{"formula": "Ir3WTi4", "sg": "I4/mmm", "xc": "r2SCAN meta-GGA", "net spin moment [μ_B/atom]": 0.00}
{"formula": "AlCo5Sc12", "sg": "Immm", "xc": "r2SCAN meta-GGA", "spectral bandwidth of optical hyperbolicity [eV]": 0.00, "metric chroma (C*)": 2, "L* value": 80, "red–green coordinate a*": -1, "b* value": 2, "minimum plasma energy over polarizations [eV]": 0.93}
{"formula": "SnNa4", "sg": "I4/m", "xc": "r2SCAN meta-GGA", "net spin moment [μ_B/atom]": 0.00}
{"formula": "inverse trirutile MoCr2O6", "xc": "r2SCAN+U, Reuss's bound at 300 K", "r2SCAN+U Reuss bulk modulus BR at 300 K [GPa]": 218.1}